DFT results

Calculations on an Y_Hf-Y_Hf pair in ferroelectric orthorhombic hafnia (charge -1, spin 1/2, about C1 symmetry, nucleus: Hf with 7 O at 2.03 to 2.28 Å, 4.51 Å from the atom with the most spin) with DD-PBE0 on HSE06 geometries (remark: this charge is never the stable one; the electron may be partly the host's own; the isotropic part lacks core polarization) yield an A_iso(¹⁷⁷Hf) of 2.37 MHz and an axial part (A∥ − A_iso)/2 of the ¹⁷⁷Hf hyperfine tensor of 2.25 MHz.